DFT results

formula; space group; system; functional; remark; result
Pt8NiAu; P4/m; -; HSE; -; computed band gap 0.0 eV
LaAuPd2; R3m; at the lattice parameters of LaAuCu2; AM05; -; "density of states within about 0.2 eV of the Fermi level 0.598 states/eV per atom; mean Fermi velocity 3.672 10⁵ m/s"
SrVF6; R-3m; -; revPBE0; -; largest spin moment on one atom 0.842 μB
RbH; P6_3/mmc; -; GGA-PBEsol; -; "lowest optical phonon at the zone centre (negative if imaginary) 55.03 cm⁻¹; mean electronic relative permittivity 2.983; long-wavelength refractive index (mean over directions) 1.727; birefringence (extraordinary less ordinary index) 0.030"
Nb3Cu2; I4/mmm; at the lattice parameters of V3Cu2; r²SCAN; -; "density of states within about 0.2 eV of the Fermi level 0.577 states/eV per atom; Drude plasma energy (mean over directions) 6.177 eV; Drude plasma energy (in the basal plane) 6.522 eV; resistivity times mean free path, ρλ (mean over directions) 8.031 10⁻¹⁶ Ω m²; resistivity times mean free path, ρλ (in the basal plane) 7.171 10⁻¹⁶ Ω m²; resistivity times mean free path, ρλ (along c) 10.57 10⁻¹⁶ Ω m²"
Bi4Se3O4; Amm2; -; HSE; -; computed smallest direct gap 1.642 eV
ordered Ge0.375Si0.625; R3m; under uniaxial strain of +1.6% in the [0001] direction; PET-OMAD-S (machine-learned potential); without LO-TO splitting; highest zone-center phonon frequency 480 cm-1
ZrZn2Ge; I4/mmm; -; MS-PBEl; -; formation energy -0.3 eV/atom
CuBSSe; Cc; -; GGA-PBEsol; -; lowest optical phonon at the zone centre (negative if imaginary) 86.77 cm⁻¹
Hf2Zr2O; P-3m1; -; r²SCAN; -; lowest optical phonon at the zone centre (negative if imaginary) 49.24 cm⁻¹
Ba2RhNbO6; Fm-3m; -; r²SCAN; -; formation energy -2.7 eV/atom
SnSi2; Imm2; -; GGA-PBEsol; -; volume 24 Å³/atom